DFT results

r2SCAN gives Sc3O2S2 (space group C2/m) a quadrupole coupling size (S) of 1.62 MHz and a highest NQR line (S) of 0.859 MHz. r2SCAN gives AlYCa2 (space group P4mm) a width of hyperbolic range of 0.00 eV and a mean interband ε2 from 800 to 2500 nm of 39.